Q: What does r2SCAN+rVV10//rev-vdW-DF2 give for the reaction Mo(acac)3* → Mo(acac)2* + acac* on Mo(110) (acac: acetylacetonate) (remark: this method puts whole depositions too far uphill)?
A: The reaction energy (each species adsorbed separately) is -1.04 eV.